Computed values

HSE predicts that the (100) surface of orthorhombic CaNi<sub>2</sub>O<sub>5</sub> [Pmmn, #59] (slab thickness = 3.6 Å) has an ionization potential (IP) of 6.6 eV.

HSE06+D3 gives a 2D form of monoclinic ZrPt<sub>2</sub>Se<sub>5</sub>Te [Cm, #8] (2-layer stack) (remark: doubtful) an ionization potential (IP) of 5.3 eV.

PBEsol+U gives the (11-20) surface of trigonal CsTlZn<sub>2</sub>Sb<sub>2</sub> [P-3m1, #164] (slab thickness = 11.3 Å) an ionization potential (IP) of 3.6 eV.

r²SCAN gives a 2D form of CaPb<sub>2</sub>Br<sub>6</sub> an ionization potential (IP) of 7.3 eV.

optB88-vdW gives the (010) surface of orthorhombic Ca<sub>4</sub>AgCuN<sub>2</sub> [Amm2, #38] (slab thickness = 3.5 Å) an ionization potential (IP) of 2.7 eV.

GGA-PBEsol gives the (010) surface of CuGeNO [Pmc21] (6.7 Å film) an ionization potential (IP) of 5.7 eV.

r²SCAN predicts that the (10-10) surface of MgSc2SnO6 [P-3m1] (11.6 Å film) has an ionization potential (IP) of 5.3 eV.

SCAN+rVV10 predicts that a 2D form of Bi<sub>2</sub>Sb<sub>2</sub>S<sub>3</sub>Te<sub>3</sub> has an ionization potential (IP) of 5.2 eV.

r²SCAN gives the (100) surface of HfAsP [P4/nmm] (3.6 Å film) an ionization potential (IP) of 5.2 eV.

HSE gives the (101) surface of tetragonal La<sub>2</sub>Ta<sub>2</sub>O<sub>5</sub>Se<sub>2</sub> [I4/mmm, #139] (slab thickness = 8.0 Å) an ionization potential (IP) of 5.2 eV.

GGA-PBEsol predicts that the (10-11) surface of ilmenite-type ZnGeO3 [R-3] (8.2 Å film) has an ionization potential (IP) of 7.2 eV.

HLE16 predicts that a 2D form of monoclinic CuAsF<sub>5</sub> [C2/c, #15] (1 layer thick) (remark: not the ground state) has an ionization potential (IP) of 10.8 eV.